Calculated properties

ordered inverse spinel magnesium gallium oxide (P4_122, #91), Mg vacancy (V_{Mg}), growth conditions most conducive to defect formation | r²SCAN with HSE06 band edges | formation energy with Fermi level at valence band top (charge +2): 2.96 eV | formation energy with Fermi level at valence band top (charge -1): 5.50 eV | formation energy with Fermi level at valence band top (charge -2): 7.84 eV
inverse spinel dizinc stannate (P4_122, #91), F substitutional on O (F_{O}), 8d site (0.01, 0.26, 0.76), growth conditions most favorable to the defect | r²SCAN with HSE06 band edges | formation energy with Fermi level at valence band top (charge +1): -2.54 eV | formation energy with Fermi level at valence band top (charge 0): 0.69 eV
orthorhombic SrMgGe (Pnma, #62), Al substitutional on Mg (Al_{Mg}), growth conditions most conducive to defect formation | r²SCAN with HSE06 band edges (remark: further charges may be stable) | formation energy with Fermi level at valence band top (charge +1): 0.12 eV | formation energy with Fermi level at valence band top (charge 0): 0.51 eV
chalcopyrite Ga0.5Al0.5N, N vacancy (V_{N}), growth conditions most conducive to defect formation | r²SCAN with HSE06 band edges | formation energy with Fermi level at valence band top (charge +3): -0.86 eV | formation energy with Fermi level at valence band top (charge +2): -0.35 eV | formation energy with Fermi level at valence band top (charge +1): 0.35 eV | formation energy with Fermi level at valence band top (charge 0): 3.82 eV | formation energy with Fermi level at valence band top (charge -1): 7.74 eV | formation energy with Fermi level at valence band top (charge -2): 12.58 eV
rhombohedral IGZO (ZnInGaO4) (R3m, #160), Ce substitutional on Ga (Ce_{Ga}), growth conditions most conducive to defect formation | r²SCAN with HSE06 band edges (remark: further charges may be stable) | formation energy with Fermi level at valence band top (charge +1): -0.76 eV
BaZrN2 (P4/nmm), O on N's site, site 2c at 0.25 0.25 0.68, in the growth that favours it most | r²SCAN with HSE06 band edges | formation energy with Fermi level at valence band top (charge +1): -1.88 eV | formation energy with Fermi level at valence band top (charge 0): 0.18 eV
orthorhombic ordered Ba1.5Ca0.5Si (Ibam, #72), K substitutional on Ba (K_{Ba}), Wyckoff position 4a at (0, 0, 0.25), chemical potentials most favourable to the defect | r²SCAN with HSE06 band edges | formation energy with Fermi level at valence band top (charge 0): 0.85 eV | formation energy with Fermi level at valence band top (charge -1): 0.86 eV
trigonal Mg2ZnP2 (P3m1, #156), Zn-on-Mg antisite defect (Zn_{Mg}), Wyckoff position 1a at (0, 0, 0), chemical potentials most favourable to the defect | r²SCAN with HSE06 band edges | formation energy with Fermi level at valence band top (charge 0): -0.01 eV
tetragonal MgBeSn2As4 (I-4, #82), Be vacancy (V_{Be}), growth conditions most conducive to defect formation | r²SCAN+rVV10 with HSE06 band edges | formation energy with Fermi level at valence band top (charge +1): 1.24 eV | formation energy with Fermi level at valence band top (charge 0): 1.62 eV | formation energy with Fermi level at valence band top (charge -1): 2.23 eV | formation energy with Fermi level at valence band top (charge -2): 2.58 eV
Ruddlesden-Popper Sr2TiO4 (I4/mmm), F on O's site, site 4e at 0 0 0.16, in the growth that favours it most | r²SCAN with HSE06 band edges (remark: Its formation energy is below zero at every Fermi level, so either the crystal takes up this defect in bulk, or a competing phase that would limit it isn't listed) | formation energy with Fermi level at valence band top (charge +1): -3.69 eV | formation energy with Fermi level at valence band top (charge 0): -0.18 eV
tetragonal KCdSb (P4/nmm, #129), In substitutional on Cd (In_{Cd}), growth conditions most conducive to defect formation | r²SCAN+rVV10 with HSE06 band edges (remark: further charges may be stable) | formation energy with Fermi level at valence band top (charge +1): -0.08 eV | formation energy with Fermi level at valence band top (charge 0): 0.29 eV
orthorhombic ZnSiAsP (I2_12_12_1, #24), Al substitutional on Zn (Al_{Zn}), growth conditions most conducive to defect formation | r²SCAN with HSE06 band edges | formation energy with Fermi level at valence band top (charge +1): -0.59 eV | formation energy with Fermi level at valence band top (charge 0): 1.19 eV | formation energy with Fermi level at valence band top (charge -1): 3.41 eV
tetragonal AgCu2PS4 (I-42m, #121), H at an interstitial site (H_{i}), growth conditions most conducive to defect formation | r²SCAN with HSE06 band edges | formation energy with Fermi level at valence band top (charge +1): 0.70 eV | formation energy with Fermi level at valence band top (charge 0): 2.39 eV | formation energy with Fermi level at valence band top (charge -1): 3.23 eV | formation energy with Fermi level at valence band top (charge -2): 5.94 eV | formation energy with Fermi level at valence band top (charge -3): 8.68 eV
TiGe2O6 (C2/c), O vacancy, site 8f at 0.13 0.52 0.44, in the growth that favours it most | r²SCAN with HSE06 band edges | formation energy with Fermi level at valence band top (charge +2): -5.32 eV | formation energy with Fermi level at valence band top (charge 0): 0.32 eV | formation energy with Fermi level at valence band top (charge -1): 4.85 eV | formation energy with Fermi level at valence band top (charge -2): 9.54 eV
monoclinic zinc tungsten oxide, O self-interstitial (O_{i}), growth conditions most conducive to defect formation | r²SCAN with HSE06 band edges (remark: further charges may be stable) | formation energy with Fermi level at valence band top (charge +1): 1.84 eV | formation energy with Fermi level at valence band top (charge 0): 3.23 eV | formation energy with Fermi level at valence band top (charge -1): 6.67 eV | formation energy with Fermi level at valence band top (charge -2): 9.62 eV
cubic zinc monoselenide, In substitutional on Zn (In_{Zn}), growth conditions most conducive to defect formation | r²SCAN with HSE06 band edges | formation energy with Fermi level at valence band top (charge +1): -1.11 eV | formation energy with Fermi level at valence band top (charge 0): 1.29 eV | formation energy with Fermi level at valence band top (charge -1): 4.16 eV